Calculated properties

the Sc2TiNbGe2(001) surface in P-4m2, no. 115 (slab thickness = 22.0 Å) was studied in TASK, where its calculated band-gap energy equals 0.00 eV.
The (100) surface of CdHg2STe2 in Imm2 (11.2 Å film) was studied in HSE06, where its calculated band-gap energy equals 1.15 eV.
Within HSE06, the (100) surface of Ca3Ir2B in C2/c (13.4 Å film) is found to have a calculated band-gap energy of 0.00 eV.
The (11-20) surface of Sn2AsTe in R3m (4.1 Å film) was studied in HSE06, where its calculated band-gap energy equals 0.00 eV.
A sheet of KOsOCl4 in C2/m (2 layers) was studied in rVV10, where its calculated band-gap energy equals 0.00 eV.
Within HISS, the (010) surface of Ta4Pd in Fmmm (9.0 Å film) is found to have a calculated band-gap energy of 0.00 eV.
Within r²SCAN, the Ti3MoCo2Si3(010) surface in Amm2, no. 38 (slab thickness = 10.7 Å) is found to have a calculated band-gap energy of 0.00 eV.
Within vdW-DF2, the (10-10) surface of TiCoAl in P63/mmc (10.8 Å film) is found to have a calculated band-gap energy of 0.00 eV.
CrRh5 in P-62m, no. 189 was studied in HSE06, where its calculated band-gap energy equals 0.00 eV.
Within HSE06, the HfPtPd2(100) surface in I4/mmm, no. 139 (slab thickness = 9.9 Å) is found to have a calculated band-gap energy of 0.00 eV.
Within BEEF-vdW, Pb2PdCl6 in P21/c, no. 14 is found to have a calculated band-gap energy of 1.53 eV.
Within HSE06, the Co5Pd3(11-20) surface in P3m1, no. 156 (slab thickness = 6.5 Å) is found to have a calculated band-gap energy of 0.00 eV.